First-principles data

We ran RPBE//rev-vdW-DF2 on SiHI2 on Si-terminated tetragonal MoSi2(112) with 16.9 preadsorbed Si atoms/nm² (1.24 nm² surface supercell) (remark: the same calculation in rev-vdW-DF2 missed its lab check on clean surfaces; the surface itself rearranges; the layer rearranges into a lower form than its reference; the layer has a lower arrangement that the search missed) and found that its formation energy (gas-phase references: HI, SiH4, H2) is -1.54 eV.
When CH3CH2C(O)CHCCHC adsorbed on the Ru(0001) surface is calculated with optB88-vdW//rev-vdW-DF2 (remark: the same calculation in rev-vdW-DF2 missed its lab check), the formation energy (gas-phase references: CH4, H2O, H2) is 5.52 eV.
We ran DFT-HSE06 on one added water molecule (whole or as two hydroxyls) in amorphous In-Ga oxide (In:Ga = 2:1) (at a site beside a void where it rests at charge 0 as two hydroxyls, with O bonded to In at 2.16 Å, In at 2.20 Å, In at 2.46 Å, and O bonded to Ga at 2.07 Å, Ga at 2.09 Å, In at 2.38 Å, Fermi level at the conduction band minimum, against water vapour) (remark: a learned potential made the glass; not checked against measurements, and a related check on crystals missed; without dispersion; one site in one model) and found that its E^f (q = 0) is -1.30 eV.
When CH3O adsorbed on Rh(111) already carrying 3.0 CH2CHCH2 adsorbates per square nanometre (1.01 nm² surface supercell) is calculated with r2SCAN+rVV10//rev-vdW-DF2 (remark: the same calculation in rev-vdW-DF2 missed its lab check on clean surfaces; the slab's lower magnetic state isn't used), the formation energy (gas-phase references: CH4, H2O, H2) is 0.96 eV and the shift in adsorption energy vs. the clean surface (positive if weaker) is 0.16 eV.
When O interstitial in amorphous Ga2O3 (peroxide dumbbell when relaxed at charge 0, O–Ga bonds of 1.95/2.10 Å at one end and 1.93/2.01 Å at the other, εF at CBM, vs. ½O2) is calculated with HISS (remark: a learned potential made the glass; not checked against measurements, and a related check on crystals missed; one site in one model), the E^f (q = 0) is 0.83 eV and the E^f (q = -2) is -3.31 eV.
When Ti(CH3NCH2) surface species on an Al3Ti(110) slab with aluminum termination is calculated with rev-vdW-DF2 (remark: this method missed its lab check), the formation energy relative to Ti(s), CH4(g), NH3(g) and H2(g) is 1.36 eV.
When Pt(cyclo[C(CH2)CHCHCHCH]) adsorbed on Si-terminated PtSi(011) (axes b < a < c) is calculated with RPBE//rev-vdW-DF2 (remark: the same calculation in rev-vdW-DF2 missed its lab check), the formation energy with Pt(s), CH4(g) and H2(g) as reference states is 6.71 eV.
We ran optB88-vdW//rev-vdW-DF2 on Ni(Me-amd) adsorbed on Ni/Si-terminated NiSi(111) (Me-amd: N,N'-dimethylacetamidinate) (remark: the same calculation in rev-vdW-DF2 missed its lab check) and found that its formation energy relative to Ni(s), CH4(g), NH3(g) and H2(g) is 1.83 eV.
When SiH2N(C(CH3)(NCH3))(CH3) adsorbed on Si-terminated IrSi(011) (axes b < a < c) is calculated with RPBE//rev-vdW-DF2 (remark: the same calculation in rev-vdW-DF2 missed its lab check), the formation energy (gas-phase reference states: CH4, NH3, SiH4, H2) is 3.58 eV.
When CH2CH adsorbed on the Mo(111) surface is calculated with RPBE//rev-vdW-DF2 (remark: the same calculation in rev-vdW-DF2 missed its lab check), the reaction energy of formation from gaseous CH4 and gaseous H2 is 2.02 eV.
When V_O in amorphous In-Ga-Zn-O (In:Ga:Zn = 2:1:2 at. ratio) (averaged over sites, Fermi level at EC, chemical potential from ½O2) is calculated with DFT-r2SCAN (remark: a learned potential made the glass; not checked against measurements), the E^f (q = +2) is 2.67 eV.
We ran optB88-vdW//rev-vdW-DF2 on MoCl2 adsorbed on Si-terminated Mo3Si(110) (remark: the same calculation in rev-vdW-DF2 missed its lab check) and found that its formation energy with Mo(s), HCl(g) and H2(g) as reference states is -2.18 eV.
When amorphous indium gallium zinc oxide (In:Ga:Zn = 1:3:2 in atomic ratio) with interstitial oxygen (at a site where it rests at charge 0 as a peroxide ion, with O bonded to Zn at 1.98 Å, Zn at 2.07 Å, and O bonded to Ga at 1.85 Å, Ga at 2.13 Å, Fermi level at the conduction band minimum, against ½O2) is calculated with DFT-r2SCAN (remark: a learned potential made the glass; not checked against measurements, and a related check on crystals missed; one site in one model; includes a lasting rearrangement of the glass), the E^f (q = -2) is -1.10 eV.
When nitrogen substituting for oxygen in amorphous InGaZnO4 (Fermi energy at the conduction band edge, ½N2 and ½O2 reference states, O site formerly bound to Ga (1.89 Å), Zn (2.02 Å), In (2.18 Å)) is calculated with DFT-r2SCAN (remark: a learned potential made the glass; not checked against measurements, and a related check on crystals missed; a single hole may be bound too weakly; one site in one model), the E^f (q = 0) is 4.48 eV.
When CCN adsorbate on the silicon-terminated (112) face of tetragonal-phase WSi2 is calculated with RPBE//rev-vdW-DF2 (remark: the same calculation in rev-vdW-DF2 missed its lab check), the formation energy (gas-phase references: CH4, NH3, H2) is 4.27 eV.
We ran optB88-vdW//rev-vdW-DF2 on CH3CH(CH3)NC(CH3)(O)NC(CH3)CH3 adsorbed on Co(0001) (remark: the same calculation in rev-vdW-DF2 missed its lab check) and found that its formation energy (gas-phase reference states: CH4, NH3, H2O, H2) is 6.54 eV.